Computed values

Task: estimate the HSE result for Li2TiO3 (lithium metatitanate) (#44).
Answer: calculated band gap 4.1 eV

Task: estimate the Hartree-Fock result for GeSn2Se2Te (P3m1).
Answer: calculated band gap 4.0 eV

Q: What does LDA give for AlBN2 (R3m) (-0.8% uniaxial strain along [0001])?
A: The calculated band gap is 3.2 eV.

Task: estimate the HSE result for C2GeZr (#156) (using the ZrSiC2 cell parameters).
Answer: calculated band gap 1.8 eV

Task: estimate the WC result for CdNa2STe (#156) (shear strain of +1.12% between the [1-100] and [0001] directions).
Answer: calculated band gap 1.2 eV

Task: estimate the HSE result for RbAgCaH4 (I4mm) (on the lattice of RbKCaH4).
Answer: calculated band gap 2.8 eV

Task: estimate the AK13 result for BiLu2O6Sb (#146).
Answer: calculated band gap 4.3 eV

Q: What does HISS give for HfSnS2Te2 (P3m1)?
A: The calculated band gap is 0.0 eV.

Q: What does RS-DDH give for AlCu2GaS2Se2 (#1)?
A: The calculated band gap is 2.1 eV.

Task: estimate the HSE result for CdCuPt2 (#99) (using the Pt2AuCu cell parameters).
Answer: calculated band gap 0.0 eV

Task: estimate the r²SCAN result for GaIn3N4 (#215).
Answer: calculated band gap 0.3 eV

Task: estimate the PBEsol+DMFT result for VZn2 (#191) (using the VCu2 cell parameters).
Answer: calculated band gap 0.0 eV